Computed values

PBEsol run on ordered AgGaSe₀.₇₅S₁.₂₅ (space group #1) finished: speed of sound (longitudinal, polycrystalline) = 4.242 km s⁻¹, transverse acoustic velocity vT in polycrystalline form = 1.996 km s⁻¹, Debye temperature (elastic) = 238.1 K
PBEsol run on Lu₅ScAl₂N (space group #107) finished: speed of sound (longitudinal, polycrystalline) = 4.106 km s⁻¹, transverse acoustic velocity vT in polycrystalline form = 2.465 km s⁻¹, Debye temperature (elastic) = 293.9 K
r2SCAN run on VMnCoPt (space group #2) (remark: doubtful) finished: speed of sound (longitudinal, polycrystalline) = 5.072 km s⁻¹, transverse acoustic velocity vT in polycrystalline form = 2.899 km s⁻¹, Debye temperature (elastic) = 404.2 K
PBEsol run on Fe7Ga3 (space group C2/m) finished: speed of sound (longitudinal, polycrystalline) = 5.633 km s⁻¹, transverse acoustic velocity vT in polycrystalline form = 2.765 km s⁻¹, Debye temperature (elastic) = 406.7 K
PET-OMat-S (machine-learned potential) run on In2Ga6As3PSb4 (space group Fmm2) finished: speed of sound (longitudinal, polycrystalline) = 4.115 km s⁻¹, transverse acoustic velocity vT in polycrystalline form = 2.369 km s⁻¹, Debye temperature (elastic) = 258.2 K
rVV10 run on ordered Sn₀.₂₅Ge₁.₇₅Te (space group #8) finished: speed of sound (longitudinal, polycrystalline) = 3.365 km s⁻¹, transverse acoustic velocity vT in polycrystalline form = 1.827 km s⁻¹, Debye temperature (elastic) = 194.9 K
MACE-MPA-0+D3(BJ) (machine-learned potential) run on ordered In₀.₆Al₀.₂Ga₀.₂Sb₀.₂As₀.₈ (space group #8) finished: speed of sound (longitudinal, polycrystalline) = 4.108 km s⁻¹, transverse acoustic velocity vT in polycrystalline form = 2.083 km s⁻¹, Debye temperature (elastic) = 231.2 K
LDA run on Li4MgZnCd2As4 (space group I-42m) finished: speed of sound (longitudinal, polycrystalline) = 4.792 km s⁻¹, transverse acoustic velocity vT in polycrystalline form = 2.798 km s⁻¹, Debye temperature (elastic) = 349.3 K
PBEsol run on CoPdNi₃ (space group #8) finished: speed of sound (longitudinal, polycrystalline) = 5.924 km s⁻¹, transverse acoustic velocity vT in polycrystalline form = 3.104 km s⁻¹, Debye temperature (elastic) = 460.1 K
PBEsol run on Co₂Ni₂InSnSb₂ (space group #25) finished: speed of sound (longitudinal, polycrystalline) = 4.846 km s⁻¹, transverse acoustic velocity vT in polycrystalline form = 2.514 km s⁻¹, Debye temperature (elastic) = 328.5 K
PBEsol run on In₃Se₃S (space group #166) finished: speed of sound (longitudinal, polycrystalline) = 3.473 km s⁻¹, transverse acoustic velocity vT in polycrystalline form = 1.317 km s⁻¹, Debye temperature (elastic) = 149.6 K
PBEsol run on CuAgAl₂S₂Te₂ (space group #1) finished: speed of sound (longitudinal, polycrystalline) = 4.491 km s⁻¹, transverse acoustic velocity vT in polycrystalline form = 2.233 km s⁻¹, Debye temperature (elastic) = 260.7 K
HISS run on NbIrPb (space group #216) finished: speed of sound (longitudinal, polycrystalline) = 4.623 km s⁻¹, transverse acoustic velocity vT in polycrystalline form = 2.310 km s⁻¹, Debye temperature (elastic) = 283.3 K
HISS run on TaNb5 (space group F-43m) finished: speed of sound (longitudinal, polycrystalline) = 5.282 km s⁻¹, transverse acoustic velocity vT in polycrystalline form = 2.330 km s⁻¹, Debye temperature (elastic) = 296.7 K
PBEsol run on ZnCd₃Hg₂S₆ (space group #1) finished: speed of sound (longitudinal, polycrystalline) = 3.909 km s⁻¹, transverse acoustic velocity vT in polycrystalline form = 1.807 km s⁻¹, Debye temperature (elastic) = 210.5 K
PBEsol run on Co₃Ni₈ (space group #12) finished: speed of sound (longitudinal, polycrystalline) = 6.448 km s⁻¹, transverse acoustic velocity vT in polycrystalline form = 3.533 km s⁻¹, Debye temperature (elastic) = 537.4 K